With PET-OMat-S (machine-learned potential), we obtain for ordered TaAs0.5P0.5 (P-6m2, No. 187) an enthalpy of formation of -0.72 eV per atom.

With PBE, we obtain for SrCa5 (C2/m) an enthalpy of formation of 0.01 eV per atom.

With LDA, we obtain for Ag2HgSiTe4 (I-42m) an enthalpy of formation of -0.05 eV per atom.

Calculations on Ca6Ge2SO (Fm-3m) with r2SCAN yield an enthalpy of formation of -1.40 eV per atom.